crystal  symmetry  functional  volume per atom [Å³/atom]
FeCo7  Fm-3m  r2SCAN meta-GGA  11
Cd3ZnS4  I-42m, No. 121  r2SCAN+rVV10  23